DFT results

| crystal | space group | system | method | remark | result |
|---|---|---|---|---|---|
| GeSi₆C | #25 | neutral C vacancy defect (VC), supercell of 32 atoms | HSE06 | - | average DOS within approximately ±0.4 eV of the Fermi level 0.133 states/eV per atom |
| Ti₂V₂SiC₂ | #12 | - | SG4 | - | average DOS within approximately ±0.4 eV of the Fermi level 0.635 states/eV per atom |
| HfTiTa2Ge2 | I4mm | - | BEEF-vdW | - | average DOS within approximately ±0.4 eV of the Fermi level 0.567 states/eV per atom |
| Mn₃Cu₄Ge₂ | #189 | Si-on-Ge substitution (SiGe), 1 of 6 replaced | PBEsol | - | average DOS within approximately ±0.4 eV of the Fermi level 0.601 states/eV per atom; spin polarisation near the Fermi level -32.44 %; net μ_spin per cell 26.65 Bohr magnetons; maximum spin magnetic moment on a single atom 2.977 Bohr magnetons |
| V₄InC₂As | #187 | Ti-on-vanadium substitution (Ti_V) (site 2 of 2), 1 of 16 replaced | r2SCAN | - | average DOS within approximately ±0.4 eV of the Fermi level 0.590 states/eV per atom |
| TiWPt₂Si₄ | #123 | neutral W vacancy defect (VW), supercell of 32 atoms | HSE12s | - | average DOS within approximately ±0.4 eV of the Fermi level 0.380 states/eV per atom |
| Hf₄N₅ | #87 | - | PBEsol | - | average DOS within approximately ±0.4 eV of the Fermi level 0.178 states/eV per atom |
| KRbCo4Se4 | Cmmm | - | r2SCAN | doubtful: it relaxed to a cell whose proportions differ from the given one's by over 8% | average DOS within approximately ±0.4 eV of the Fermi level 0.503 states/eV per atom; spin polarisation near the Fermi level -56.66 %; highest Γ-point phonon frequency of the simulation cell 223.8 cm-1; maximum spin magnetic moment on a single atom 2.228 Bohr magnetons; enthalpy of mixing ΔH_mix from the I4/mmm end members RbCo₂Se₂ and KCo₂Se₂ 2.298 meV atom⁻¹ |
| α-tantalum hemicarbide | - | - | LDA | - | average DOS within approximately ±0.4 eV of the Fermi level 0.283 states/eV per atom |
| SnPtS₃Te | #8 | neutral antisite Te on the Sn sublattice (TeSn) (site 2 of 2), supercell of 24 atoms | HSE06+D3(BJ) | - | average DOS within approximately ±0.4 eV of the Fermi level 0.075 states/eV per atom |
| NaPd₃Ge₂ | #74 | Au-on-Pd substitution (AuPd) (site 2 of 2), 1 of 18 replaced | r2SCAN | - | average DOS within approximately ±0.4 eV of the Fermi level 0.232 states/eV per atom |
| CaCr₂B₆ | #71 | Co-on-Cr substitution (CoCr), 1 of 6 replaced | r2SCAN | doubtful: the average over energy may be far from the value at the Fermi level itself, and can even change the other way | average DOS within approximately ±0.4 eV of the Fermi level 0.401 states/eV per atom |
| MoVS₄ | - | I-on-S substitution (I_S) (next to 2 Mo and 1 V) in a sheet, 1 of 24 replaced | r2SCAN | - | average DOS within approximately ±0.4 eV of the Fermi level 0.425 states/eV per atom |
| Hf₄S₃Se₃Te₂ | #1 | neutral antisite Te on the Se sublattice (TeSe) (site 2 of 3), supercell of 24 atoms | v2-sregTM | - | average DOS within approximately ±0.4 eV of the Fermi level 0.196 states/eV per atom |
| CaZnSi | #194 | Sn-on-Si substitution (SnSi), doped with 12.5% tin | r2SCAN+SOC | - | average DOS within approximately ±0.4 eV of the Fermi level 0.253 states/eV per atom |
| NbSe2 | P63/mmc | As substituting for Nb (site 1 of 2), 1 in 12 | rMS-RPBEl | - | average DOS within approximately ±0.4 eV of the Fermi level 0.595 states/eV per atom |